DFT (PBEsol) predicts that the point defect Ru_Ag in silver gallium ditelluride [I-42d] (1/8 substitution) (remark: doubtful) has a total spin magnetic moment of the cell of 0.100 μB and a highest spin moment of any atom of 0.041 μB.
HSE06 hybrid DFT predicts that Ti2NbC(110) surface [C2/m] (10.3 Å slab) (remark: doubtful: it includes the strain energy of another functional's geometry) has a surface energy γ of 2.38 J/m².
SOGGA gives the point defect I_At (2-fold site) in a sheet of LaAt3 (1/24 substitution) a valence band maximum below the vacuum level of 5.45 eV.
DFT (PBEsol) gives NaAg2Cl3(110) surface [I4/mmm] (11.0 Å slab) a surface energy γ of 0.17 J/m².
r2SCAN meta-GGA gives the point defect Ge_Sb (site 2 of 3) in InGa3AsSb3 [Pm] (1/12 substitution) a unit-cell edge length a of 7.107 angstrom, a b of 4.256 angstrom, a unit-cell parameter c of 7.493 angstrom, a mean dopant–neighbour distance over the 4 closest atoms of 2.506 angstrom and a per-atom volume change ΔV/V0 of -1.625 %.
HISS+SOC gives a sheet of Sb2SSeI2 [Pm] (1 layer) (remark: doubtful) a valence band maximum below the vacuum level of 6.37 eV.
r²SCAN+SOC predicts that LaZr2Ga2(100) surface [I4/mmm] (8.5 Å slab) has a work function of 3.35 eV.
DFT (PBEsol) predicts that the (010) surface of Pd6AuSb2 [C2/m] (8.3 Å film) has an average DOS within approximately ±0.2 eV of the Fermi level of 0.504 states/eV per atom.